When the magnesium–zirconium complex (Mg_{Al}–Zr_{Al}) in aluminum nitride (charge -1, spin 1/2, about Cs symmetry, nucleus: N with 3 Al at 1.86 to 1.87 Å and 1 Zr at 2.25 Å, 2.25 Å from the atom with the most spin) is calculated with r2SCAN on HSE06 geometries, the quadrupole coupling eQVzz/h of ¹⁴N is 0.32 MHz and the net spin on the atom (in its Voronoi cell) is 0.051 electrons.